{"compound": "Sr₂CsH₅", "space_group": "I4/mcm", "method": "r²SCAN", "V/N [Å3/atom]": 21.2}